Computed values

Calculations on Al₂SeSCl₂ (Pm) with rVV10 yield a maximum zone-centre vibrational frequency of the computational cell of 546.6 cm⁻¹ and a mixing energy relative to AlSCl and AlSeCl in the P3m1 structure of 2.979 meV/atom.
With r2SCAN, we obtain for cesium cadmium zinc fluoride (Cs₂CdZnF₆) (Fm3̄m) a maximum zone-centre vibrational frequency of the computational cell of 453.3 cm⁻¹.
With r2SCAN, we obtain for LaYO₂Se (I4mm) a maximum zone-centre vibrational frequency of the computational cell of 595.0 cm⁻¹.
With r2SCAN, we obtain for Au2HgSiSe4 (I-42m) a maximum zone-centre vibrational frequency of the computational cell of 377.9 cm⁻¹.
With r2SCAN+D4, we obtain for Be₄SO₃ (P4̄3m) a maximum zone-centre vibrational frequency of the computational cell of 973.0 cm⁻¹.
Calculations on Rb2InBiBr4Cl2 (P1) with HSE06 yield a maximum zone-centre vibrational frequency of the computational cell of 214.7 cm⁻¹ and a mixing energy relative to Rb₂InBiCl₆ and Rb₂InBiBr₆ in the R3 structure of 1.303 meV/atom.
With PBEsol, we obtain for calcium aluminum gallium oxide (Ca₂Al₇GaO₁₄) (P1) a maximum zone-centre vibrational frequency of the computational cell of 914.4 cm⁻¹ and a mixing energy relative to CaGa₄O₇ and CaAl₄O₇ in the C2/c structure of 1.309 meV/atom.
Calculations on KRbNa₂ZrS₃Se (Cm) with MACE-MPA-0 (machine-learned potential) yield a maximum zone-centre vibrational frequency of the computational cell of 364.8 cm⁻¹.
Calculations on cobalt nickel zinc nitride (Co₂NiZnN) (P4/mmm) with PET-OMat-S (machine-learned potential) yield a maximum zone-centre vibrational frequency of the computational cell of 684.0 cm⁻¹.
Calculations on ZnCdHg₂SeTe₃ (Pmm2) with PBEsol yield a maximum zone-centre vibrational frequency of the computational cell of 179.5 cm⁻¹, a mixing energy relative to Cd₂Hg₂SeTe₃ and Zn₂Hg₂SeTe₃ in the Pmm2 structure of 6.487 meV/atom, a Hill shear modulus of 15.78 GPa, a VRH Young's modulus of 42.39 GPa, a Hill-averaged Poisson ratio of 0.343 and an isotropic aggregate VP of 3.086 km s⁻¹.
With PET-OMAD-S (machine-learned potential), we obtain for Cd3HgO4 (Pm-3m) a maximum zone-centre vibrational frequency of the computational cell of 367.4 cm⁻¹ and a mixing energy relative to CdO and HgO in the Fm3̄m structure of 5.497 meV/atom.
With r2SCAN, we obtain for Cs₂NaAsCl₆ (Fm3̄m) a maximum zone-centre vibrational frequency of the computational cell of 275.0 cm⁻¹.
Calculations on magnesium mercury telluride (MgHg₃Te₄) (P4̄3m) with MACE-MPA-0 (machine-learned potential) yield a maximum zone-centre vibrational frequency of the computational cell of 213.7 cm⁻¹.
With PBEsol, we obtain for B2 RuTi (Pm-3m) a maximum zone-centre vibrational frequency of the computational cell of 296.5 cm⁻¹, a Hill-averaged Poisson ratio of 0.288, an isotropic aggregate VP of 6.657 km s⁻¹, an aggregate shear-wave velocity VS of 3.632 km s⁻¹ and a Debye temperature derived from elastic moduli of 499.2 K.
With PET-OMat-S (machine-learned potential), we obtain for RuRhAu₂ intermetallic (F222) a maximum zone-centre vibrational frequency of the computational cell of 200.0 cm⁻¹ and a mixing energy relative to RhAu and RuAu in the I41/amd structure of 11.97 meV/atom.
With PBEsol, we obtain for CaAg₅ intermetallic (F4̄3m) a maximum zone-centre vibrational frequency of the computational cell of 251.8 cm⁻¹, a Hill-averaged Poisson ratio of 0.360, an isotropic aggregate VP of 3.797 km s⁻¹, an aggregate shear-wave velocity VS of 1.776 km s⁻¹ and a Debye temperature derived from elastic moduli of 222.3 K.